DFT results

## monoclinic CsK3O5Sb2 in #8
r2SCAN results
Bader volume averaged over Cs sites: 35.7 Å3
Bader volume averaged over K sites: 21.0 Å3
Bader volume averaged over Sb sites: 28.1 Å3
Bader volume averaged over O sites: 19.1 Å3

## orthorhombic Al2AuBaMg in #44
r2SCAN results
Bader volume averaged over Ba sites: 27.0 Å3
Bader volume averaged over Mg sites: 7.9 Å3
Bader volume averaged over Au sites: 38.4 Å3
Bader volume averaged over Al sites: 24.2 Å3

## tetragonal CaGe3La2Pd4 in #115
r2SCAN results
Bader volume averaged over Ca sites: 12.9 Å3
Bader volume averaged over La sites: 22.8 Å3
Bader volume averaged over Pd sites: 22.1 Å3
Bader volume averaged over Ge sites: 20.3 Å3

## rhombohedral BiFeNi2O6 in #146
r2SCAN+U results
Bader volume averaged over Bi sites: 12.8 Å3
Bader volume averaged over Ni sites: 8.8 Å3
Bader volume averaged over Fe sites: 8.0 Å3
Bader volume averaged over O sites: 11.9 Å3